First-principles data

DFT (PBEsol) gives wurtzite AlN doped with 33.3% Sc on the cation sites, with the dopants aligned in continuous columns along the c axis (Al32Sc16N48 supercell, zero stress, monodomain) a stiffness coefficient C11 of 298 GPa, a stiffness coefficient C12 of 148 GPa, a stiffness coefficient C13 of 131 GPa, a stiffness coefficient C33 of 203 GPa and a stiffness coefficient C44 of 96 GPa.

r2SCAN + transition-state theory predicts that missing oxygen atom in amorphous In-Ga-Zn oxide with In, Ga and Zn in the atomic ratio 5:1:6 (N = 162 atoms, sample 6) (remark: a learned potential made the glass; not checked against measurements) has an activation energy of diffusion for the defect in the +2 charge state, 100–400 °C of 0.86 eV and an Arrhenius pre-exponential of the diffusivity as log10(D_0 in cm²/s), q = +2, T = 100–400 °C of -1.8.